Formula & Space group & Method & Remark & Y3InO–Y3BiO mixing energy (Pm-3m endmembers as reference) [meV atom⁻¹] \\
\hline
Y6InBiO2 & Fm-3m & LDA (VWN) & doubtful: it includes the strain energy of another functional's geometry & 2.529 \\